Computed values

According to optPBE-vdW, tetragonal MgHf (P4/nmm) (lattice fixed to that of HfCd) (remark: doubtful) has a mean Fermi velocity of 3.992 10⁵ m/s.

At the rSCAN level, orthorhombic AuMo (Pmmn) (lattice fixed to that of TaAu) (remark: doubtful) shows a mean Fermi velocity of 3.738 10⁵ m/s.

At the WC level, hcp Au (P63/mmc) (remark: doubtful) shows a mean Fermi velocity of 12.86 10⁵ m/s.

According to DFT (LDA), tetragonal PdAg (I41/amd) (remark: doubtful) has a mean Fermi velocity of 4.663 10⁵ m/s.

According to DFT-PBEsol, tetragonal SnMgAg (I4mm) (lattice fixed to that of AgInSn) (remark: doubtful) has a mean Fermi velocity of 10.08 10⁵ m/s.

According to HSE12, orthorhombic AlCuW2 (Pmmm) (remark: doubtful) has a mean Fermi velocity of 5.937 10⁵ m/s.

At the DFT-r2SCAN level, tetragonal PtCuScMg (P4mm) (remark: doubtful) shows a mean Fermi velocity of 5.986 10⁵ m/s.

According to DFT-PBEsol, tetragonal PtRuSc2 (P4/mmm) (remark: doubtful) has a mean Fermi velocity of 5.031 10⁵ m/s.

According to rev-vdW-DF2, cubic RhPd3 (Pm-3m) (remark: doubtful) has a mean Fermi velocity of 2.561 10⁵ m/s.

According to DFT-HSE06, tetragonal Au2HfSr (P4/mmm) (lattice fixed to that of SrHfPd2) (remark: doubtful) has a mean Fermi velocity of 5.522 10⁵ m/s.

According to DFT-HSE06, VPd (P4/nmm) (remark: doubtful) has a mean Fermi velocity of 2.640 10⁵ m/s.

According to DFT (LDA), tetragonal NiMoTi2 (P4/mmm) (remark: doubtful) has a mean Fermi velocity of 2.791 10⁵ m/s.